Calculations on amorphous SiLaON (27.5 at.% Si, 13.5 at.% La, 26.6 at.% O and 32.5 at.% N) with r²SCAN+rVV10 (remark: a learned potential made the glass) yield a high-frequency dielectric constant ε∞ of 4.05 and an ε(0) of 14.3. Calculations on amorphous Ge2As3Se5 with r²SCAN+rVV10 (remark: a learned potential made the glass) yield a high-frequency dielectric constant ε∞ of 8.20 and an ε(0) of 11.7. With r²SCAN+rVV10, we obtain for a-(HfO2)0.53(SrO)0.47 (remark: a learned potential made the glass) a high-frequency dielectric constant ε∞ of 3.59 and an ε(0) of 14.4. Calculations on a-Ge30Sb8Te27Se35 with r²SCAN+rVV10 (remark: a learned potential made the glass) yield a high-frequency dielectric constant ε∞ of 10.6 and an ε(0) of 20.2. Calculations on amorphous Ta55Al18Nb16Hf11 oxide with r²SCAN+rVV10 (remark: a learned potential made the glass) yield a high-frequency dielectric constant ε∞ of 4.06 and an ε(0) of 16.1. Calculations on amorphous Si53Mg47 oxide with r²SCAN+rVV10 (remark: a learned potential made the glass) yield a high-frequency dielectric constant ε∞ of 2.53 and an ε(0) of 6.81. Calculations on a-(SnO2)0.396(ZrO2)0.286(MgO)0.22(Ga2O3)0.099 with r²SCAN+rVV10 (remark: a learned potential made the glass) yield a high-frequency dielectric constant ε∞ of 3.94 and an ε(0) of 16.0. With r²SCAN+rVV10, we obtain for amorphous In50Mg30W20 oxide (remark: a learned potential made the glass) a high-frequency dielectric constant ε∞ of 3.89 and an ε(0) of 15.2. With r²SCAN+rVV10, we obtain for a-Si0.62Mg0.17Y0.11Al0.1O0.593N0.755 (remark: a learned potential made the glass) a high-frequency dielectric constant ε∞ of 3.54 and an ε(0) of 10.1. With r²SCAN+rVV10, we obtain for a-(In2O3)0.46(SnO2)0.54 (remark: a learned potential made the glass) a high-frequency dielectric constant ε∞ of 4.42 and an ε(0) of 15.9. Calculations on a-Si0.78La0.22O1.47N0.28 with r²SCAN+rVV10 (remark: a learned potential made the glass) yield a high-frequency dielectric constant ε∞ of 2.95 and an ε(0) of 8.57. With r²SCAN+rVV10, we obtain for a-(SiO2)0.876(P2O5)0.124 (remark: a learned potential made the glass) a high-frequency dielectric constant ε∞ of 2.22 and an ε(0) of 4.32.